{"compound": "Pd2GeSi", "space_group": "Pmc21, #26", "system": "(010) surface, t_film = 12.6 Å", "method": "optB86b-vdW", "remark": "doubtful", "density of states within about 0.2 eV of the Fermi energy [states/eV per atom]": 0.391}
{"compound": "TaTi2Se6", "space_group": "C2/m", "system": "sheet, 1 layer", "method": "rVV10", "density of states within about 0.2 eV of the Fermi energy [states/eV per atom]": 0.491}
{"compound": "CsCl-type PdAl", "system": "(110) surface, t_film = 12.9 Å", "method": "optB88-vdW", "density of states within about 0.2 eV of the Fermi energy [states/eV per atom]": 0.329}
{"compound": "manganosite (MnO)", "system": "(001) surface, t_film = 8.7 Å", "method": "PBEsol", "remark": "not the ground state", "density of states within about 0.2 eV of the Fermi energy [states/eV per atom]": 0.358, "spin polarization near EF [%]": 25.42, "maximum local spin moment [Bohr magnetons]": 4.275}